First-principles data

tetragonal CdGa$_{2}$S$_{4}$ (I$\bar{4}$), on the lattice of CoGa2S4 by r2SCAN -> mean distance from the Cd site to its 4 nearest neighbours 2.476 Å
monoclinic Tl$_{2}$SnCd$_{2}$Te$_{4}$ (C2/m) by r2SCAN -> mean distance from the Cd site to its 4 nearest neighbours 2.880 Å